Computed values

r²SCAN predicts that an O atom (neighbours Zn at 2.09 Å (which has 3 O), In at 2.10 Å (6 O), In at 2.25 Å (5 O), In at 2.33 Å (6 O); 2.57 Å from the defect) at an O vacancy (charge 0; the missing O was bonded to 1 In, 1 Ga and 2 Zn; nearest metals Zn at 1.5 Å, Ga at 2.0 Å, Zn at 2.3 Å, In at 2.9 Å and Ga at 3.3 Å) in non-crystalline InGaZnO₄ (remark: such values missed their lab check; a learned potential made the glass) has an oxygen-17 quadrupolar coupling C_Q of 2.18 MHz and an EFG asymmetry parameter η of 0.21.

PBEsol ΔSCF on r2SCAN+rVV10 geometries gives a Cl atom (in Cl2H2HfN; bonded to Hf; one of 2 alike) of the adsorbed product of the step O-HfCl3* + NH3 → O-HfCl2(NH2)* + HCl (earlier: HfCl4 binds at O-H and loses Cl as HCl) on (101) face of alpha-cristobalite SiO₂ carrying 4.9 hydroxyls per square nanometre as single silanols (coverage 0.61 per nm²) (remark: its lab check passed, but had no case like this; the product may have lower forms) a Cl 2p3/2 core-electron binding energy (CEBE) from the adsorbate-free substrate's vacuum level on a scale anchored to one measured line of 204.81 eV.

transition-state theory on optB88-vdW//r2SCAN+rVV10 gives the reaction toluidine → C7H8N* + H* (by N-H scission; toluidine = p-toluidine) on bare ruthenium(0001) (1.01 nm² cell, gas at 10 Pa) (remark: r2SCAN+rVV10 missed its lab check on sticking probabilities; with estimated vibrations) a log10(k/s⁻¹) from the adsorbed state at 250 °C of 5.9.

PBEsol ΔSCF on r2SCAN+rVV10 geometries predicts that a surface Hf atom (bonded to 6 O, and to Cl of the adsorbate; 1.5 Å below the adsorbate-free surface's top heavy atom; one of 2 alike) beside reacted SiCl2 (split into ClSi (on Hf and O) and Cl (on Hf)) on hydroxylated monoclinic HfO2(-111), with 2.3 terminal OH and 2.3 bridging OH per nm² (coverage 0.76 per nm²) (remark: its lab check passed, but had no case like this; other products may be lower; less sure for a transition metal in a compound) has a binding energy offset of the hafnium 4f7/2 photoemission peak from the substrate's own peak of 0.09 eV.

RPBE ΔSCF on r2SCAN+rVV10 geometries gives a C atom (bonded to 3 H and N; one of 8 alike) of intact adsorbed Sn(NMe2)4 on (110) surface of molybdenum with a 2×1 superstructure of oxygen in threefold hollows at half-monolayer coverage (coverage 0.89 per nm²) (remark: not checked against measurements; the hole is probably overscreened in this small cell; a charge-transfer final state, so the main line may lie higher) a C 1s binding energy shift with respect to C bound to 3 H and one N in gas-phase TDMASn after adding the work function of the adsorbate-free surface of -0.09 eV.